Calculated properties

1. Rh2Ni3 (space group R-3m), (10-11) surface, 4.5 Å film: DFT (PBEsol) D(E) averaged from about 0.2 eV below to about 0.2 eV above E_F 2.027 states/eV per atom, spin polarization near the Fermi level -39.32 %, largest single-site spin moment (m_max) 0.741 Bohr magnetons
2. BaNiSi(001) (space group No. 64), d_slab = 11.3 Å: BEEF-vdW D(E) averaged from about 0.2 eV below to about 0.2 eV above E_F 0.849 states/eV per atom
3. YMn2GeSi, (100)-oriented slab, thickness t ≈ 8 Å: HSE03 D(E) averaged from about 0.2 eV below to about 0.2 eV above E_F 0.436 states/eV per atom, spin polarization near the Fermi level 12.88 %, largest single-site spin moment (m_max) 3.826 Bohr magnetons
4. YIr4Ga6(001) (space group No. 121), d_slab = 4.6 Å: r2SCAN+SOC D(E) averaged from about 0.2 eV below to about 0.2 eV above E_F 0.586 states/eV per atom
5. CaLaPdAu(110) (space group No. 216), d_slab = 5.1 Å: r2SCAN+SOC D(E) averaged from about 0.2 eV below to about 0.2 eV above E_F 0.763 states/eV per atom
6. Ti2Sn(001) (space group No. 139), d_slab = 9.0 Å: DFT (PBEsol) D(E) averaged from about 0.2 eV below to about 0.2 eV above E_F 2.395 states/eV per atom
7. CaPtSiGe2 (space group I4mm), (100) surface, 17.4 Å film: DFT (r2SCAN) D(E) averaged from about 0.2 eV below to about 0.2 eV above E_F 0.302 states/eV per atom
8. CaY8 (space group I4/mmm): r2SCAN+SOC D(E) averaged from about 0.2 eV below to about 0.2 eV above E_F 1.744 states/eV per atom
9. Ti3Ir(010) (space group No. 71), d_slab = 8.8 Å: hybrid DFT (HSE06) D(E) averaged from about 0.2 eV below to about 0.2 eV above E_F 0.757 states/eV per atom
10. WCo3 (space group Pmmn): DFT (r2SCAN) D(E) averaged from about 0.2 eV below to about 0.2 eV above E_F 0.562 states/eV per atom, spin polarization near the Fermi level -3.02 %, largest single-site spin moment (m_max) 1.287 Bohr magnetons
11. ScPdAuZn (space group F-43m), (110) surface, 6.8 Å film: r2SCAN+D3(BJ) (remark: doubtful: the k-mesh, or the interpolation on it, may be too coarse) D(E) averaged from about 0.2 eV below to about 0.2 eV above E_F 0.589 states/eV per atom
12. MgPtIn, (100) film, about 14 Å thick, with Sn for the outermost In: DFT (r2SCAN) D(E) averaged from about 0.2 eV below to about 0.2 eV above E_F 0.371 states/eV per atom